Compound  Case  Method  Remark  Result
dissociation of Ta(NH)I$_3$* into TaNI$_3$* and H* on N-terminated ε-TaN(10$\bar{1}$1)  -  rev-vdW-DF2  further bonds break past the saddle  ΔZPE‡ (forward) -0.14 eV
oxygen vacancy (V_O) close to the interface between amorphous ZrO$_2$ and amorphous Al$_2$O$_3$  1.9 Å into the amorphous Al2O3 from interface 1, total charge 0, reaction: the O vacancy + H2 → 2 H on its cations  r2SCAN  one path at one site in one model; only H's modes are counted; not checked against measurements  ΔE$_{ZPE}$‡ (forward, H) -0.020 eV; zero-point energy of the transition state minus that of the reactant state, with deuterium -0.014 eV; zero-point energy correction to the reverse barrier for hydrogen -0.071 eV; zero-point correction to the reverse barrier with deuterium -0.050 eV; zero-point energy contribution to ΔE of reaction, with hydrogen 0.051 eV; zero-point vibrational energy (ZPVE) correction to the energy of reaction, deuterium case 0.036 eV
missing nitrogen atom near the interface of Al$_{0.25}$Ga$_{0.75}$N coherently grown on GaN(0001)  6.2 Å into the GaN from interface 2, the N face, (000-1), of GaN against Al0.25Ga0.75N, total charge +1, reaction: the N vacancy + H2 → 2 H on its cations  r2SCAN  one path at one site in one model; only H's modes are counted; not checked against measurements  ΔE$_{ZPE}$‡ (forward, H) -0.096 eV; zero-point energy of the transition state minus that of the reactant state, with deuterium -0.068 eV; zero-point energy correction to the reverse barrier for hydrogen -0.033 eV; zero-point correction to the reverse barrier with deuterium -0.023 eV; zero-point energy contribution to ΔE of reaction, with hydrogen -0.064 eV; zero-point vibrational energy (ZPVE) correction to the energy of reaction, deuterium case -0.045 eV
a regular Si-O bond near the interface of amorphous Hf0.5Zr0.5O2 on amorphous SiO2  1.5 Å into the amorphous SiO2 from interface 1, total charge 0, reaction: Si-O + H2O → Si-OH + H-O  r2SCAN  one path at one site in one model; an end point may not be fully relaxed; may include a change elsewhere in the stack; the top is that of another move than the named bonds'; only H's modes are counted, with one too many at the saddle; not checked against measurements  ΔE$_{ZPE}$‡ (forward, H) 0.006 eV; zero-point energy of the transition state minus that of the reactant state, with deuterium 0.004 eV; zero-point energy correction to the reverse barrier for hydrogen 0.032 eV; zero-point correction to the reverse barrier with deuterium 0.023 eV; zero-point energy contribution to ΔE of reaction, with hydrogen -0.027 eV; zero-point vibrational energy (ZPVE) correction to the energy of reaction, deuterium case -0.019 eV
interface-adjacent O vacancy for o-HfO$_2$(100) on a-SiO$_2$  1.9 Å into the amorphous SiO2 from interface 1, total charge 0, reaction: Si-Si + H2 → Si-H + H-Si  r2SCAN  one path at one site in one model; may include a change elsewhere in the stack; the products have a lower arrangement; only H's modes are counted; not checked against measurements  ΔE$_{ZPE}$‡ (forward, H) 0.016 eV; zero-point energy of the transition state minus that of the reactant state, with deuterium 0.012 eV; zero-point energy correction to the reverse barrier for hydrogen -0.114 eV; zero-point correction to the reverse barrier with deuterium -0.080 eV; zero-point energy contribution to ΔE of reaction, with hydrogen 0.130 eV; zero-point vibrational energy (ZPVE) correction to the energy of reaction, deuterium case 0.092 eV
missing O atom near the interface of noncrystalline SiO$_2$ with the β-Ga$_2$O$_3$($\bar{2}$01) surface  1.7 Å into the β-Ga2O3 from interface 1, total charge 0, reaction: the O vacancy + H2 → 2 H on its cations  r2SCAN  one path at one site in one model; the start was held apart, and is no minimum; only H's modes are counted, with one too many at the saddle; not checked against measurements  ΔE$_{ZPE}$‡ (forward, H) -0.016 eV; zero-point energy of the transition state minus that of the reactant state, with deuterium -0.011 eV; zero-point energy correction to the reverse barrier for hydrogen -0.022 eV; zero-point correction to the reverse barrier with deuterium -0.015 eV; zero-point energy contribution to ΔE of reaction, with hydrogen 0.006 eV; zero-point vibrational energy (ZPVE) correction to the energy of reaction, deuterium case 0.004 eV
C dangling bond (three Si back bonds) near the interface of SiO$_2$ with the polar faces of 4H-SiC  0.8 Å into the 4H-SiC from interface 2, the C face, (000-1), of 4H-SiC against SiO2, total charge +1, reaction: among the atoms of C-H + H on an anion, a step that breaks O-H and forms C-H  r2SCAN  one path at one site in one model; a more direct path may be much lower; the reactants have a lower arrangement; only H's modes are counted; the same calculation in HSE06 missed its lab check  ΔE$_{ZPE}$‡ (forward, H) -0.155 eV; zero-point energy of the transition state minus that of the reactant state, with deuterium -0.110 eV; zero-point energy correction to the reverse barrier for hydrogen -0.120 eV; zero-point correction to the reverse barrier with deuterium -0.085 eV; zero-point energy contribution to ΔE of reaction, with hydrogen -0.035 eV; zero-point vibrational energy (ZPVE) correction to the energy of reaction, deuterium case -0.025 eV
V_O near an interface of the Al-doped HfO$_2$/SiO$_2$/Si(001) stack  0.8 Å into the amorphous SiO2 from interface 2, the first interface of SiO2 with HfO2, total charge 0, reaction: Si-Si + H2O → Si-OH + H-Si  r2SCAN  one path at one site in one model; an end point may not be fully relaxed; only H's modes are counted, with one too many at the saddle; not checked against measurements  ΔE$_{ZPE}$‡ (forward, H) -0.137 eV; zero-point energy of the transition state minus that of the reactant state, with deuterium -0.097 eV; zero-point energy correction to the reverse barrier for hydrogen -0.058 eV; zero-point correction to the reverse barrier with deuterium -0.041 eV; zero-point energy contribution to ΔE of reaction, with hydrogen -0.078 eV; zero-point vibrational energy (ZPVE) correction to the energy of reaction, deuterium case -0.056 eV
intact Al–O bond near the interface of amorphous Al$_2$O$_3$ on a SnO(001) substrate  0.4 Å into the amorphous Al2O3 from interface 1, total charge 0, reaction: Al-O + H2O → Al-OH + H-O  r²SCAN+rVV10  one path at one site in one model; may include a change elsewhere in the stack; only H's modes are counted, with one too many at the saddle; not checked against measurements  ΔE$_{ZPE}$‡ (forward, H) -0.057 eV; zero-point energy of the transition state minus that of the reactant state, with deuterium -0.040 eV; zero-point energy correction to the reverse barrier for hydrogen -0.045 eV; zero-point correction to the reverse barrier with deuterium -0.032 eV; zero-point energy contribution to ΔE of reaction, with hydrogen -0.012 eV; zero-point vibrational energy (ZPVE) correction to the energy of reaction, deuterium case -0.008 eV
Ga dangling bond with two As and one O back-bond near the Al$_2$O$_3$/cation-terminated In$_{0.5}$Ga$_{0.5}$As(001) interface  0.5 Å into the In0.5Ga0.5As from interface 2, the lower cation-terminated (001) face of In0.5Ga0.5As against Al2O3, total charge 0, reaction: among the atoms of Ga-H + HCl, a step that breaks Ga-H, Al-O, Al-O and O-H and forms Ga-Cl, In-Cl and H-H  r2SCAN  one path at one site in one model; a more direct path may be much lower; a route with other bond changes is lower; the top is that of another move than the named bonds'; the start was held apart, and is no minimum; more than one step, with one saddle converged; the path dips below its start; the start differs between HSE06 and r2SCAN; only H's modes are counted, with one too many at the saddle; not checked against measurements  ΔE$_{ZPE}$‡ (forward, H) 0.130 eV; zero-point energy of the transition state minus that of the reactant state, with deuterium 0.092 eV; zero-point energy correction to the reverse barrier for hydrogen 0.121 eV; zero-point correction to the reverse barrier with deuterium 0.086 eV; zero-point energy contribution to ΔE of reaction, with hydrogen 0.010 eV; zero-point vibrational energy (ZPVE) correction to the energy of reaction, deuterium case 0.007 eV
an O vacancy near the interface of Al2O3 on Al0.25Ga0.75N(0001)  1.7 Å into the amorphous Al2O3 from interface 2, the N face, (000-1), of Al0.25Ga0.75N against Al2O3, total charge +1, reaction: H in the O vacancy → the vacancy + H on a nearby anion  r2SCAN  one path at one site in one model; a higher saddle may be missing; the products have a lower arrangement; only H's modes are counted, with one too many at the saddle; not checked against measurements  ΔE$_{ZPE}$‡ (forward, H) 0.089 eV; zero-point energy of the transition state minus that of the reactant state, with deuterium 0.063 eV; zero-point energy correction to the reverse barrier for hydrogen -0.028 eV; zero-point correction to the reverse barrier with deuterium -0.020 eV; zero-point energy contribution to ΔE of reaction, with hydrogen 0.118 eV; zero-point vibrational energy (ZPVE) correction to the energy of reaction, deuterium case 0.083 eV
As(Ga)3 dangling-bond defect near the GaAs(110)/HfO$_2$ interface  1.2 Å into the GaAs from interface 2, the lower (110) face of GaAs against HfO2, total charge +1, reaction: As-H → bare As + H in a nearby bond  r2SCAN  one path at one site in one model; the bonds that change differ from those named; a carrier stays in the bands, so the reacting atoms have another charge; only H's modes are counted; not checked against measurements  ΔE$_{ZPE}$‡ (forward, H) -0.106 eV; zero-point energy of the transition state minus that of the reactant state, with deuterium -0.075 eV; zero-point energy correction to the reverse barrier for hydrogen -0.104 eV; zero-point correction to the reverse barrier with deuterium -0.074 eV; zero-point energy contribution to ΔE of reaction, with hydrogen -0.002 eV; zero-point vibrational energy (ZPVE) correction to the energy of reaction, deuterium case -0.002 eV
normal Ge-O bond in the near-interface region of the Al$_2$O$_3$/Ge(001) stack  0.1 Å into the amorphous Al2O3 from interface 1, the upper (001) face of Ge against Al2O3, total charge 0, reaction: Ge-O + H2 → Ge-H + H-O  r2SCAN  one path at one site in one model; only H's modes are counted; not checked against measurements  ΔE$_{ZPE}$‡ (forward, H) 0.006 eV; zero-point energy of the transition state minus that of the reactant state, with deuterium 0.004 eV; zero-point energy correction to the reverse barrier for hydrogen -0.095 eV; zero-point correction to the reverse barrier with deuterium -0.067 eV; zero-point energy contribution to ΔE of reaction, with hydrogen 0.101 eV; zero-point vibrational energy (ZPVE) correction to the energy of reaction, deuterium case 0.071 eV